Calculated properties

| formula | space group | theory | volume [Å³/atom] |
|---|---|---|---|
| Zn₃WN₄ | I4̄2m, No. 121 | MACE-MPA-0 (machine-learned potential) | 12.5 |
| Y₂Co₄Si₃P | P4mm, No. 99 | PET-OMat-S (machine-learned potential) | 14.4 |
| MgAg₅P | P4/mmm, No. 123 | GGA-PBEsol | 17.4 |
| WHfS4 | P-6m2 | r2SCAN+D3(BJ) | 19.8 |